Task: estimate the transition-state theory on optB88-vdW//r²SCAN+rVV10 (no better than guessing on published processes) result for the initial uptake of MoO2Cl2 after the inhibitor 3-hexyne (100 Pa; a full layer wherever it stays) on amorphous MoO₃ (a proxy for native Mo oxide) versus amorphous HfO₂ at OH coverages of 4.1 and 6.7 nm⁻² respectively (precursor partial pressure 10 Pa) (remark: r2SCAN+rVV10 missed its lab check on sticking probabilities; first steps on ideal surfaces, not a film's selectivity; one patch of a glass that a learned potential made; the limits are for a further step that takes 1 s or no time; this approach missed its lab check on selectivity; uptake on oxidised Mo is rough).
Answer: lower-bound log₁₀ uptake-rate ratio, oxidised Mo/HfO₂, at 400 °C -5.2, lower-bound log₁₀ uptake-rate ratio, oxidised Mo/HfO₂, at 550 °C -4.9, upper limit of log10 of the uptake rate on oxidized Mo over that on HfO₂ at 400 °C -2.0 and upper limit of log10 of the uptake rate on oxidized Mo over that on HfO₂ at 550 °C -2.3